With r²SCAN+rVV10, we obtain for initially bare wurtzite ZnO(10-10) after substituting 2 F for each of 4.5 O per nm² (surface unit cell of 1.34 nm²) (remark: from a provisional projection) an average ICOHP of the F-Zn bonds for added F coordinated to 3 Zn of -1.20 eV and an avg. F-Zn bond order from ICOBI, added F on 3 Zn of 0.13.
With r²SCAN+rVV10, we obtain for HF-adsorbed a-InGaZnO$_{4}$ (7.7 HF/nm², initially bare surface) (surface unit cell of 1.16 nm²) (remark: a rebuilt layer, which a real surface needn't reach; from a provisional projection; one patch of a glass that a learned potential made) a mean F-Zn ICOHP (added F bonded to 1 Ga and 1 Zn) of -1.14 eV, a mean F-Zn bond order ICOBI (added F bonded to 1 Ga and 1 Zn) of 0.12, a mean F-Ga ICOHP (added F bonded to 1 Ga and 1 Zn) of -5.54 eV and a mean F-Ga bond order ICOBI (added F bonded to 1 Ga and 1 Zn) of 0.47.